Computed values

Crystal & Space group & System & Method & Remark & Result \\
\hline
Ge(100)-(2×1), with one OH and one H on each dimer, and every OH on the same side of the row & - & C atom (in C4H13N2Si; bonded to 3 H and N; one of 4 alike) of the adsorbed product of the step O-H* + SiH(NMe2)3 → O-SiH(NMe2)2* + HNMe2, coverage 0.78 per nm² & r2SCAN ΔSCF on r2SCAN+rVV10 geometries & not checked against measurements; the product may have lower forms & core-level C 1s binding-energy shift (relative to C bonded to 3 H and N in gaseous SiH(NMe2)3) -0.54 eV; initial-state part of the C 1s shift (relative to C bonded to 3 H and N in gaseous SiH(NMe2)3) 0.49 eV; final-state (screening) part of the C 1s shift (relative to C bonded to 3 H and N in gaseous SiH(NMe2)3) -1.03 eV \\
alpha-Al2O3 & R-3c & Be on Al's site, charge +1, spin 1, about C1 symmetry, nucleus: Al with 6 O at 1.84 to 2.02 Å, 1.98 Å from the atom with the most spin & HSE06 & the isotropic part lacks core polarization & principal ²⁷Al hyperfine value (smallest in size) -11.2 MHz; principal ²⁷Al hyperfine value (middle in size) -11.5 MHz; principal ²⁷Al hyperfine value (largest in size) -12.7 MHz \\
α-cristobalite SiO2(101) with 4.9 NH2 per nm² & - & N atom (in C6H18N3Sn; bonded to 2 C and Sn; one of 3 alike) of the adsorbed product of the step N-H* + Sn(NMe2)4 → N-Sn(NMe2)3* + HNMe2, coverage 0.61 per nm² & r2SCAN ΔSCF on r2SCAN+rVV10 geometries & not checked against measurements; one of several forms of this termination; the surface is metastable, as it has a lower form; the product may have lower forms & core-level N 1s binding-energy shift (relative to N bonded to 2 C and Sn in gaseous Sn(NMe2)4) -0.87 eV; initial-state part of the N 1s shift (relative to N bonded to 2 C and Sn in gaseous Sn(NMe2)4) -0.29 eV; final-state (screening) part of the N 1s shift (relative to N bonded to 2 C and Sn in gaseous Sn(NMe2)4) -0.58 eV \\
amorphous In-Ga-Zn oxide (In:Ga:Zn = 1:1:4) & - & O atom (bonded to 4 Zn; 3.29 Å from the defect) at an O vacancy holding one H (charge +1; as H on metal; the missing O was bonded to 1 In and 2 Zn; nearest metals Zn at 1.7 Å, Zn at 1.7 Å, Zn at 2.8 Å, In at 3.0 Å and In at 3.3 Å) & r2SCAN & not checked against measurements; a learned potential made the glass; includes a lasting rearrangement of the glass; without the cell's charged background, about 0.2 eV higher per unit of positive charge; with the core hole its sign may differ & initial-state O 1s binding-energy shift (relative to its element's mean in the defect-free film) -0.54 eV; initial-state O 1s binding-energy shift (relative to the same atom without the defect) -0.18 eV \\
amorphous gallium zinc oxide with an atomic Ga:Zn ratio of 2:1 & - & H atom (neighbours Ga at 1.66 Å (which has 3 O), Ga at 1.83 Å (4 O); nearest O at 2.77 and 2.79 Å) at an O vacancy holding one H (charge +1; as H on metal; the missing O was bonded to 3 Ga; nearest metals Ga at 1.8 Å, Ga at 1.9 Å, Ga at 2.9 Å, Ga at 3.5 Å and Zn at 3.5 Å) & HSE06 on r2SCAN geometries & such values missed their lab check, which had only other elements; a learned potential made the glass & quadrupole coupling C_Q of ²H 0.071 MHz; field-gradient asymmetry η 0.33 \\
bare Ag(111) & - & ordered monolayer of the amine C10H6F17N (R-NH2 → RNH2*, R = 1H,1H,2H,2H-perfluorodecyl), 2.32 molecules per nm², 1 per cell & optB88-vdW on rev-vdW-DF2 geometries & not checked against measurements & reaction energy per molecule (from the uncoated surface and the gas, negative if favourable) -1.73 eV \\
amorphous indium zinc oxide with an atomic In:Zn ratio of 2:1 & - & In atom (bonded to 6 O and 1 H; to 6 O without the defect; 2.06 Å from the defect) at an O vacancy with one H 2.7 Å away (charge -1; as H on metal; the missing O was bonded to 3 In and 1 Zn; the metals nearest to the vacant site are In at 1.5 Å, In at 2.1 Å, Zn at 2.2 Å, In at 2.4 Å and In at 3.7 Å) & LAK on r2SCAN geometries & such values missed their lab check, which had only other elements; a learned potential made the glass; it may ionize in a larger cell; metals trap two of the electrons, and in HSE06 such forms are almost never as stable as charge +1 & quadrupole coupling C_Q of ¹¹⁵In -166 MHz \\
Si(100)(2×1) with two H atoms per dimer (one on each Si) & - & etch step (*Si)2(*SiH)SiH + OH(g) → (*Si)2(*SiH)Si• + H2O(g) (OH• taking H), 1.18 nm² cell & RPBE//r2SCAN+rVV10 & r2SCAN+rVV10 missed its lab check on barriers; no saddle was found; semilocal DFT tends to lower or remove radicals' barriers & overall barrier (largest rise from any state to a later one, desorption included) 0.00 eV \\
V_O with added S near the a-SiO$_{2}$/a-InGaZnO$_{4}$ interface & - & 5.6 Å into the amorphous SiO2 from interface 1 & HISS & one site in one model; the same calculation in HSE06 missed its lab check & transition level above valence band of amorphous InGaZnO4 (+1/0) 3.19 eV \\
gaseous Ir(EtCp)(C2H4)2 & - & name: (ethylcyclopentadienyl)bis(ethylene)iridium & G0W0@ωB97X-D3(BJ)//ωB97X-D3(BJ) & not checked against measurements & binding energy of occupied level 1 (counted from the highest, with levels of like energy grouped) 7.4 eV; binding energy of occupied level 2 (counted from the highest, with levels of like energy grouped) 7.7 eV; binding energy of occupied level 3 (counted from the highest, with levels of like energy grouped) 8.0 eV; binding energy of occupied level 4 (counted from the highest, with levels of like energy grouped) 8.9 eV; binding energy of occupied level 5 (counted from the highest, with levels of like energy grouped) 9.0 eV; binding energy of occupied level 6 (counted from the highest, with levels of like energy grouped) 10.3 eV \\
monoclinic hafnia & - & Ca incorporated on the Hf sublattice paired with Nb incorporated on the Hf sublattice, in its lowest form at each charge & DD-r2SCAN & the supercell may bias an open shell's anisotropy; not checked against measurements & slope of the formation energy with tensile biaxial strain in the (001) plane (charge -2, Fermi level at the valence band top) -189 meV/%; slope of the formation energy with tensile strain under uniaxial stress along [100] (charge -2, Fermi level at the valence band top) -134 meV/% \\
cubic boron nitride & F-43m & Be incorporated on the B sublattice paired with C incorporated on the N sublattice, charge 0, atom: Be with 3 N at 1.59 Å and 1 C at 2.04 Å, part of the defect & r2SCAN ΔSCF & such values missed their lab check, which had only other elements; functionals differ on Be's initial-state shifts & initial-state part of the Be 1s shift (relative to Be on B's site at charge -1) 1.74 eV \\
gaseous Ga(OH2) & - & name: aquagallium & binary-encounter-Bethe (BEB) theory on G0W0 levels//ωB97X-D3(BJ) & not checked against measurements & electron energy at the peak of the ionization cross section 59 eV \\
the reaction Cu(Me-amd)* → Cu(CH3NC(CH3)NCH2)* + H* on Al-terminated θ-CuAl2(001) precovered with 2.2 Me-amd per nm² & - & 1.83 nm² cell, Me-amd: N,N'-dimethylacetamidinate & harmonic transition-state theory on rev-vdW-DF2 & this method missed its lab check on clean surfaces' barriers; the surface itself rearranges; it may split as it lands; the layer has a lower arrangement that the search missed; the layer rearranges into a higher form than its reference, and a lower one may exist; may be too fast, as any rise to the separated fragments isn't counted & log10 of the forward rate constant in s⁻¹ (200 °C) -6.0; log10 of the forward rate constant in s⁻¹ (300 °C) -2.7; log10 of the forward rate constant in s⁻¹ (400 °C) -0.3 \\
SiF$_{3}$(AsH$_{2}$) + H$_{2}$O$_{2}$ → SiF$_{3}$(OAsH$_{2}$) + H$_{2}$O (in water) & - & undissociated molecules at 1 mol/L in pure water, no explicit solvent & PBE0-D3(BJ)/SMD//B3LYP-D4 & checked against only a few measurements & Gibbs energy of reaction at 25 °C -371.1 kJ/mol \\
second transition state in the aqueous cleavage of the Si-Si bond of SiF3-SiH3 (a cluster model of silicon) by F⁻ with NH4⁺ & - & 3 further explicit waters, etchant at 1 mol/L, its parts already together, associative path; at this point: Si-O forms & B3LYP-D4/C-PCM & - & Si-Si distance (bond to the leaving group) 2.351 Å; magnitude of the imaginary frequency 67 cm-1; Si-O distance (forming bond) 2.607 Å; angle between the forming bond and the bond to the leaving group 76 degrees \\
intermediate complex in the gas-phase insertion reaction of TiCl$_{4}$ with SiHCl forming Ti(SiHCl$_{2}$)Cl$_{3}$ & - & singlet, with both the old and the new bonds, off the path & ωB97X-D3(BJ) & - & entropy at 298 K and 1 bar relative to the separated reactants -166.5 J/(mol K); Ti-H distance (additional bond between the two reactants) 1.93 Å; Ti-H Mayer bond order (additional bond between the two reactants) 0.33; Ti-Cl distance (additional bond between the two reactants) 2.54 Å; Ti-Cl Mayer bond order (additional bond between the two reactants) 0.47; total Hirshfeld charge on the first reactant's atoms -0.10 e \\
Y-doped m-HfO$_{2}$ (P21/c), 12.5 cat% Y, with 3.12% compensating O vacancies & - & clamped to the polar phase's (001) plane at -2% biaxial strain, in its own lowest orientation, one quasi-random Hf28Y4O62 cell & HSE06 on r2SCAN+rVV10 geometries & not checked against measurements & calculated band gap (counting any defect levels) 5.36 eV \\
TiO$_{2}$:Mg,W (rutile, 1 Mg_Ti + 1 W_Ti in 16 f.u.) & - & lowest arrangement found, stress-free, space group Fmm2 & DD-PBE0 on r2SCAN+rVV10 geometries & not checked against measurements & calculated band gap 3.13 eV \\
Ti$_{3}$AlC(001)/m-HfO$_{2}$(001)/Ti$_{3}$AlC(001) MIM structure & - & Cl on C's site (0.8 Å into the electrode from the electrode's outer plane; nearest its centre are Cl at 0.0 Å, Ti at 2.3 Å and Ti at 2.3 Å) in a stack & PBEsol on r2SCAN geometries & atoms' shifts narrowly missed their lab check; one small model of the interface; includes a wider rearrangement of the stack; the stack's own moments are left out & initial-state Ti 2p binding-energy shift caused by the defect (mean over 2 atoms 2.3 Å from the defect's centre, the lower in value of 2 sorts there) -0.04 eV; initial-state Ti 2p binding-energy shift caused by the defect (one atom 2.3 Å from the defect's centre, the higher in value of 2 sorts there) 0.17 eV; initial-state Ti 2p binding-energy shift caused by the defect (one atom 2.4 Å from the defect's centre, the lower in value of 2 sorts there) 0.00 eV; initial-state Ti 2p binding-energy shift caused by the defect (one atom 2.4 Å from the defect's centre, the higher in value of 2 sorts there) 0.09 eV; initial-state Al 2p binding-energy shift caused by the defect (one atom 3.0 Å from the defect's centre) 0.23 eV; initial-state Al 2p binding-energy shift caused by the defect (mean over 2 atoms 3.1 Å from the defect's centre) 0.09 eV \\
amorphous In-Ga-Zn oxide (In:Ga:Zn = 1:3:2) & - & O atom (of a hydroxyl; neighbours Ga at 1.91 Å (which has 4 O), Ga at 1.94 Å (5 O); H at 0.997 Å; 1.0 Å from the defect) at interstitial H (charge +1; as a hydroxyl; nearest metals Ga at 2.4 Å, Ga at 2.5 Å, Ga at 2.5 Å, Zn at 2.6 Å and In at 3.1 Å) & r2SCAN & not checked against measurements; a learned potential made the glass; without the cell's charged background, about 0.2 eV higher per unit of positive charge; with the core hole its sign may differ & initial-state O 1s binding-energy shift (relative to its element's mean in the defect-free film) 1.40 eV; initial-state O 1s binding-energy shift (relative to the same atom without the defect) 1.64 eV \\
cassiterite (tin dioxide) & - & Hg incorporated on the Sn sublattice, net spin 2 μB at charge 0 and 1 μB at charge -1 & HISS & - & mass-weighted displacement ΔQ between the charge states (0/-1) 1.65 amu^½ Å; largest displacement of an atom between the charge states (0/-1) 0.17 Å \\
SiO2 on the polar faces of 4H-SiC (model 4) & - & regular C-C bond with added 2 H (charge +2; 0.1 Å into the 4H-SiC from the interface at the Si face (0001) of 4H-SiC; nearest its centre are C at 1.2 Å, H at 1.8 Å and Si at 1.8 Å) in a stack & PBEsol on HSE06 geometries & atoms' shifts narrowly missed their lab check; one small model of the interface; a bond of the stack has broken; the named bond stays whole, and another breaks & initial-state Si 2p binding-energy shift caused by the defect (one atom 4.4 Å from the defect's centre) 0.61 eV; initial-state O 1s binding-energy shift caused by the defect (one atom 4.5 Å from the defect's centre) 1.26 eV; initial-state Si 2p binding-energy shift caused by the defect (mean over 2 atoms 4.6 Å from the defect's centre, the lower in value of 2 sorts there) 0.64 eV; initial-state Si 2p binding-energy shift caused by the defect (one atom 4.6 Å from the defect's centre, the higher in value of 2 sorts there) 1.93 eV; initial-state O 1s binding-energy shift caused by the defect (one atom 4.7 Å from the defect's centre) 0.71 eV; initial-state O 1s binding-energy shift caused by the defect (one atom 5.0 Å from the defect's centre) 0.83 eV \\
zincblende gallium phosphide & - & Ir incorporated on the Ga sublattice, in its lowest form at each charge & HSE06 & the spin is unsure; not checked against measurements & lowest principal value of the elastic dipole (positive if it expands the crystal) (charge 0) -7.5 eV; middle principal value of the elastic dipole (positive if it expands the crystal) (charge 0) -7.3 eV; highest principal value of the elastic dipole (positive if it expands the crystal) (charge 0) 5.9 eV \\